{"compound": "zinc-blende ZnS", "system": "biaxially strained by -1% in the (001) plane", "method": "PBEsol", "remark": "doubtful", "mean in-plane normal stress in the tension-positive convention [GPa]": -1.164}